[HSE06 (partly with r2SCAN force constants) + T-matrix] alpha-Al2O3, antimony atom occupying an aluminum lattice site, charge +2 (remark: not checked against measurements; the defect's scattering is probably a little low; a weak resonance can come from the cell's size): frequency of resonant phonon scattering = 4.8 THz
[rev-vdW-DF2] bare Ta(110), ordered monolayer of the phosphonic acid C18H39O3P (R-PO(OH)2 → RPO3H* + ½ H2, R = octadecyl), 5.21 molecules per nm², 2 per cell: number of gauche torsions along the tails, Ng = 0 per cell, mean number of surface anchoring bonds = 3.5 per molecule, average O–Ta bond length (molecule–surface) = 2.34 Å
[ωB97M-V//ωB97X-D3(BJ)] gaseous MoMeF2⁺, cation of: difluoro(methyl)molybdenum: ground-state spin multiplicity (2S + 1) = 3
[r2SCAN] cubic Al3Sc [No. 221], bound I–vacancy pair, with the vacancy on the Sc site,, I next to 3 Sc and 9 Al, one Al atom moved from its own site to a site of Sc, including the vacancy's formation, I taken from HI with release of H2, removed Sc referred to the pure element (remark: not checked against measurements): heat of solution without zero-point correction = 5.67 eV, dissolution energy including zero-point vibrational energy = 5.68 eV
[LAK + Landauer transport] Σ19 (116)[1-10] symmetric tilt grain boundary in bcc Mo (remark: the same calculation in r2SCAN missed its lab check): specific resistance = 0.902 fΩ m², mean reflection coefficient for electrons = 51.8 %, specific Landauer conductance (per unit area) = 0.5750 ×10¹⁵ S/m²
[r2SCAN] tetragonal LaRh2B2C [No. 139], r2SCAN structure: product of bulk resistivity and electron mean free path for current along a, with constant mean free path = 12.6 ×10⁻¹⁶ Ω m², resistivity–mean free path product for transport along c, constant-λ approximation = 20.8 ×10⁻¹⁶ Ω m², ρ0λ from the directionally averaged conductivity in the constant-mean-free-path approximation = 14.5 ×10⁻¹⁶ Ω m²
[RPBE//rev-vdW-DF2] the reaction CH3NH2* → CH3* + NH2* on Si-terminated tetragonal MoSi2(112) (remark: not checked against measurements): ΔEr (each adsorbed species calculated separately) = -1.25 eV
[BEEF-vdW on rescaled rev-vdW-DF2 geometries] Sn_Al defect 4.4 Å beneath the Al/Ir-terminated (110) surface of IrAl (remark: the same calculation in rev-vdW-DF2 missed its lab check on pure metals): E_sub (Sn replacing Al, solid α-Sn and solid Al references) = 2.89 eV
[optB88-vdW//r2SCAN+rVV10] clean (0001) surface of ruthenium, reaction Ru(EtCp)2 → C14H17Ru* + H* (by C-H scission; Ru(EtCp)2 = bis(ethylcyclopentadienyl)ruthenium) at a full inhibitor layer of butylamine (bound by BuNH2 → C4H10N* + ½ H2; 2.5 per nm²), 1.57 nm² cell (remark: not checked against measurements): reaction energy with the products still adsorbed, referenced to the separated reactants = -0.50 eV
[PBEsol + a Boltzmann-Landauer line model] polycrystalline NiSi line of MnP type with a 1 nm non-conducting liner, trench twice as deep as wide, 295 K, diffuse walls, no grain boundaries (remark: not checked against measurements; some of the line model's inputs missed their lab checks): R/L at 12 nm trench width = 763 Ω/μm
[r2SCAN+rVV10] unsupported 8-cation-layer (011) slab cleaved from ferroelectric o-ZrO2 (Pca21), polar axis c, with 3 HCl taken up on each face per 38 Å² cell (remark: not checked against measurements; it may have no barrier to the lower form; only metastable): average net Bader charge of 3-fold cation-coordinated OH at the negative polar surface = -0.70 e
[HSE06 on r2SCAN geometries] amorphous mixed oxide of indium, gallium and zinc in the atomic proportions 2:1:1, O vacancy (charge +1; the missing O was bonded to 3 In and 1 Zn; nearest metals In at 1.9 Å, Zn at 2.2 Å, In at 2.3 Å, In at 2.4 Å and Ga at 3.3 Å) (remark: not checked against measurements; a learned potential made the glass; this form is never the stable one in HSE06): overall ESR hyperfine broadening from In, Ga and H nuclei (standard deviation σ) = 312.5 mT, square root of the second central moment of the full EPR spectrum due to In, Ga and H hyperfine interactions without the nucleus contributing most = 59.1 mT, spin participation ratio (as a fraction of a cell of about 170 atoms) = 0.043